Calculated properties

CuGe2Zr in P4/nmm
functional: mBEEF
heat of formation: -0.54 eV per atom

Pb2STe4Zn3 in R3m
functional: r2SCAN+rVV10+SOC
heat of formation: -0.38 eV per atom

HfIrNiRh in Pmmm
functional: DFT (r2SCAN)
heat of formation: -0.70 eV per atom

KRb3Sr4BiAs3 in I4mm
functional: optPBE-vdW
heat of formation: -0.82 eV per atom

BeMgCd2Te4 in P-42m
functional: r2SCAN-L
heat of formation: -0.60 eV per atom

BiI6In2Rb in R3
functional: WC
remark: doubtful: it includes the strain energy of another functional's geometry
heat of formation: -0.79 eV per atom

Rb2Ag2SeTe in P-6m2
functional: DFT (LDA)
heat of formation: -0.63 eV per atom

cubic magnesium peroxide
functional: r2SCAN+D3(BJ)-ATM
heat of formation: -1.91 eV per atom
experiment: formation enthalpy -148.9 kcal/mol (298 K)